Calculated properties

When a defect pair of Pt at a substitutional site and an O interstitial defect (Pt$_\text{Si}$–O$_\text{i}$) in c-silicon (Cs geometry, charge q = 0) is calculated with HSE06 at r²SCAN's lattice, the mean O–Si distance over 2 neighbors of the defect O atom in a 64-site cell with one k-point is 1.625 Å.